Computed values

## ZnInAsTe (R3m, No. 160)
DFT (LDA) results
formation enthalpy: -0.24 eV/atom

## InBiTe (Pnma, No. 62)
DFT-r2SCAN results
remark: doubtful: it includes the strain energy of another functional's geometry
formation enthalpy: -0.31 eV/atom